DFT results

With Boltzmann equation in PET-MAD, on a structure that the potential relaxed and DFT didn't, we obtain for W₂Be₂C₃ (space group P6₃/mmc, No. 194) (temperature: 300) a mean width of the phonons, as a share of their frequency, at 300 K by the Boltzmann equation in a learned potential of 0.34 %, a share of the lattice thermal conductivity that is tunnelling between modes at 300 K by the Boltzmann equation in a learned potential of 0.16 %, a share of the heat-carrying phonons' scattering that is by four-phonon collisions at 300 K by the Boltzmann equation in a learned potential of 3.2 % and a free path beyond which half of the heat is carried at 300 K by the Boltzmann equation in a learned potential of 187.1 nm.
With Boltzmann equation in PET-MAD, on a structure that the potential relaxed and DFT didn't, we obtain for TlCuO (space group I-4, No. 82) (temperature: 300) a mean width of the phonons, as a share of their frequency, at 300 K by the Boltzmann equation in a learned potential of 11.72 %.